compound & system & functional & density of states within about 0.2 eV of the Fermi level [states/eV per atom] & mean Fermi velocity [10⁵ m/s] & energy relative to the unstrained cell [meV/atom] & mean in-plane stress, positive in tension [GPa] \\
\hline
hcp Re & -2.4% biaxial strain in the (0001) plane & GGA-PBE & 0.750 & 5.695 & 43.00 & -20.28 \\
L12 Pt$_{3}$In & -1.5% biaxial strain in the (001) plane, other dimensions held & LDA & 0.689 & 4.201 & 12.42 & -8.656 \\